Computed values

O interstitial near the amorphous Al₂O₃/amorphous InGaZnO₄ interface, site 2.3 Å deep on the a-Al₂O₃ side of interface 1, coordination 1 Al + 1 In + 1 O for q = +1, 2 Al + 1 In for q = -2 by TASK (remark: one site in one model; a metastable level in HSE06; the glass itself may hold the carrier; includes a wider rearrangement of the stack; the defect moves or rebonds away from this site; not converged with the cell's size; its depth differs with its charge; the same calculation in HSE06 missed its lab check) -> -1/-2 CTL referenced to the VBM of amorphous InGaZnO₄ 0.70 eV
N in place of O near the interface of amorphous SiO₂ atop amorphous InGaZnO₄ in model 2, a-InGaZnO₄ side of interface 2, d = 3.5 Å by HSE06 (remark: one site in one model; a metastable level; the glass itself may hold the carrier; includes a wider rearrangement of the stack; this method missed its lab check) -> +3/+2 CTL referenced to the VBM of amorphous InGaZnO₄ 2.42 eV, +1/0 CTL referenced to the VBM of amorphous InGaZnO₄ 0.62 eV
vacant Ga site with added H near the interface between amorphous HfO₂ and the amorphous InGaZnO₄ beneath it, a-InGaZnO₄ side of interface 1, d = 1.0 Å by TASK (remark: one site in one model; a metastable level in HSE06; the glass itself may hold the carrier; includes a wider rearrangement of the stack; an unsure charge correction; its depth differs with its charge; the same calculation in HSE06 missed its lab check) -> +2/+1 CTL referenced to the VBM of amorphous InGaZnO₄ 0.07 eV